Computed values

With r2SCAN+rVV10, we obtain for the reaction 1/2 H2(g) → H(surface) on initially clean NiAl(110) after adsorption of 13.0 H atoms per nm² (0.92 nm² slab cell) (remark: this method missed its lab check) an average reaction energy from zero to this coverage of -0.28 eV and a mean reaction energy between 8.7 nm⁻² and this coverage of -0.09 eV.

With DFT (r2SCAN), we obtain for interstitial F in A-lanthanum oxide (remark: the guest may have taken a host atom's site) a Bader charge of the F atom in charge state +1 of -0.82 e.

With ωB97X-D3(BJ), we obtain for the transition state for the gas-phase ligand-exchange reaction Ti(CH$_{3}$)Cl$_{3}$ + AlH$_{3}$ → TiHCl$_{3}$ + AlH$_{2}$(CH$_{3}$) (singlet pathway, elementary step 2 of 2) a Ti-C bond length (bond that breaks during the reaction) of 2.34 Å, a MBO of the Ti–C bond that breaks in the reaction of 0.57, an Al-H bond length (bond that breaks during the reaction) of 1.71 Å, a MBO of the Al–H bond that breaks in the reaction of 0.41, a d(Ti–H) for the bond formed by the reaction of 1.78 Å and a Mayer bond order of the Ti–H bond formed in the reaction of 0.54.

With PBE0-D3(BJ) on r2SCAN+rVV10 geometries, we obtain for one triplet O2 molecule in organosilicate glass (SiCOH) with CH3/Si = 1/3 (Si$_{30}$C$_{10}$O$_{55}$H$_{30}$ model) (diffusion bottleneck in a single cell, its center 1.66 Å from the closest atom of the guest-free glass, closest contact d(O–H) = 2.32 Å) (remark: not checked against measurements; the glass is a bond-switching model; the search can miss sites where the gas takes an electron or reacts; what the saddle joins is unconfirmed; the top is approximate, as no saddle converged) a permeation activation energy E$_{P}$ (maximum along the most favorable pathway through the glass, measured from the free gas) of 0.43 eV and a migration barrier from the lowest-energy site to the highest saddle point on the most favorable path through the glass of 0.62 eV.

With r2SCAN+rVV10, we obtain for SiH$_{2}$ on an initially clean (100) surface of TiN (associative (non-dissociative) adsorption at 0.86 nm⁻²) a Bader charge on the adsorbate (net, positive for electron loss) of 0.15 e and a change in work function on adsorption (ΔΦ) of 0.47 eV.

Calculations on a C atom (in C16H41N4Nb; bonded to 2 H, N and C; C-N 1.50 Å, C-C 1.51 Å) of reacted Nb(NtBu)(NEt2)3 (turned into C16H41N4Nb (with H2 from the slab, on O)) on hydroxylated α-cristobalite SiO$_{2}$(101) (single silanols, 4.9 OH/nm²) (adsorbate coverage of 0.61 per nm²) with r2SCAN ΔSCF on r2SCAN+rVV10 geometries (remark: not checked against measurements; other products may be lower) yield a core-level C 1s binding-energy shift (relative to C bonded to 2 H, N and C in gaseous Nb(NtBu)(NEt2)3) of -0.04 eV, an initial-state part of the C 1s shift (relative to C bonded to 2 H, N and C in gaseous Nb(NtBu)(NEt2)3) of 0.61 eV and a final-state (screening) part of the C 1s shift (relative to C bonded to 2 H, N and C in gaseous Nb(NtBu)(NEt2)3) of -0.65 eV.

Calculations on a Cl atom (in AlCl; bonded to Al) of the adsorbed product of the step O-H* + O-AlCl2* → (O)2AlCl* + HCl (earlier: AlCl3 monomer binds at O-H and loses Cl as HCl) on OH- and H-passivated Si(100)-2×1 (one of each per dimer, OH lining one side of the row and H the other) (adsorbate coverage of 0.85 per nm²) with HSE06 ΔSCF on r2SCAN+rVV10 geometries (remark: its lab check passed, but had no case like this; the product may have lower forms) yield a Cl 2p3/2 binding energy (referenced to the vacuum level of the adsorbate-free surface, calibrated to one measured line) of 204.78 eV.

With PBEsol on rescaled r2SCAN geometries, we obtain for a free-standing [110] nanowire (d = 0.42 nm) of cobalt monosilicide (P2$_{1}$3, no. 198) (8 atoms per unit cell, composition Co$_{4}$Si$_{4}$, T = 300 K, transport along the wire axis) (remark: not checked against measurements; partly reconstructed from the ideal cut) a ballistic conductance of 0.585 G₀, a Sharvin conductance per unit cross section G$_{Sh}$/A of 0.333 ×10¹⁵ S/m², a ballistic conductance per unit area normalised by its bulk value of 4.38, a conductivity ratio σ/σ$_{bulk}$ assuming equal, constant relaxation times of 4.38 and a majority-spin ballistic conductance fraction G$_{maj}$/(G$_{maj}$ + G$_{min}$) of 78 %.

With scalar-relativistic r2SCAN, we obtain for an isolated pair of neutral Se and Sn atoms (lowest electronic state found, head-on collision, by centre-of-mass energy) (remark: not checked against measurements) a turning-point distance for a collision energy of 1000 eV of 0.664 Å and a turning-point distance for a collision energy of 3000 eV of 0.470 Å.

With r2SCAN on r2SCAN+rVV10 geometries, we obtain for a C atom (in C6H6N; bonded to H and 2 C, and to Co of the surface; one of 2 alike) of the adsorbed product of the step aniline → NHPh* + H* (aniline dissociates at a bond to H) on clean Co(0001) surface (adsorbate coverage of 1.19 per nm²) (remark: the product may have lower forms) a ground-state q$_{Bader}$(C) of -0.10 e, a Bader charge on core-ionised C, counting the hole's positive charge of -1.28 e and a core-hole-induced increase in the adsorbate's Bader electron count (overestimates CT) of 0.88.

Calculations on atomic N adlayer on Co/Si-terminated CoSi$_{2}$(110) (slab cell with a surface area of 1.21 nm²) with rev-vdW-DF2 (remark: not checked against measurements) yield an adlayer formation energy per adsorbate at 0.8/nm², with gas-phase N$_{2}$ as the reference state of -0.35 eV.

With LAK ΔSCF on r2SCAN geometries, we obtain for a metal with a share of the trapped electrons at an O vacancy (charge 0) in amorphous ternary oxide containing indium and gallium in a mole ratio of 1 to 2 (remark: not checked against measurements; a learned potential made the glass) a Ga 2p XPS binding-energy shift from the element's average in the defect-free film (mean over 9 Ga-occupied sites) of -0.37 eV, a Ga 2p BE shift vs. the defect-free film's Ga mean (lowest of 9 Ga sites) of -0.82 eV, an E$_{b}$(Ga 2p, highest of 9 Ga sites) − E$_{b}$(Ga 2p, defect-free film mean) of 0.03 eV and a site-to-site variation (1σ) in the Ga 2p core-level shift across the 9 sites where the atom in question is Ga of 0.31 eV.

Calculations on TiAl (P4/mmm) (L10 structure, in tension along [001], other stresses relaxed) with DFT (r2SCAN) (remark: past the first instability in r2SCAN) yield a Ti-Al bond length (most elongated bond of this type) under a tensile strain of 35% of 3.325 Å, a Ti-Al bond length (most elongated bond of this type) under a tensile strain of 37.5% of 3.365 Å, a Ti-Al bond length (most elongated bond of this type) under a tensile strain of 40% of 3.406 Å, a Ti-Al bond length (most elongated bond of this type) under a tensile strain of 42.5% of 3.448 Å and a Ti-Al bond length (most elongated bond of this type) under a tensile strain of 45% of 3.489 Å.

With r2SCAN+rVV10, we obtain for FE BaTiO$_{3}$ (tetragonal, P4mm, (001) orientation) between the O-terminated (110) faces of two RuO$_{2}$ electrodes shorted together (11 cation planes thick, ending in BaO, rutile RuO2 strained to fit the film, single domain) (remark: not checked against measurements) a mean out-of-plane polar shift between the cation and anion sublattices in the bulk of 0.14 Å.

Calculations on a free-standing (112)-oriented anatase TiO$_{2}$ film (I41/amd, 6 cation layers thick) (double-sided H$_{2}$O adsorption, 1 per side per 29 Å² cell) with r2SCAN+rVV10 (remark: not checked against measurements; these methods wrongly put other TiO2 phases below rutile) yield an excess energy over bulk rutile (space group P42/mnm) and isolated H$_{2}$O at 0 K of 122.1 meV per cation and an energy of the parent bulk crystal relative to bulk rutile (P42/mnm) of -4.3 meV per cation.

With rev-vdW-DF2 with HSE06 band edges, we obtain for Rh at the Si position in disilicon dinitride oxide (Cmc2$_{1}$, no. 36) (chemical potentials referenced to the elemental phases) (remark: not converged with the cell's size; not checked against measurements) a defect formation energy with E$_{F}$ halfway between the VBM and CBM of 7.56 eV and a favoured charge state with the Fermi energy at the middle of the band gap of -1 e.